When interstitial N next to interstitial N in monoclinic HfO2 (P21/c) (charge -1, spin 1/2, about Ci symmetry) is calculated with HSE06, the total spin population on the Hf atoms is 0.19 electrons, the total spin population on the N atoms is 0.72 electrons and the total spin population on the O atoms is 0.09 electrons.